When triclinic Na3UCl7 in #1 is calculated with r2SCAN+U, the cell volume per atom is 27 Å³ per atom. When tetragonal K2AgAlH6 in #139 is calculated with r²SCAN, the cell volume per atom is 13 Å³ per atom.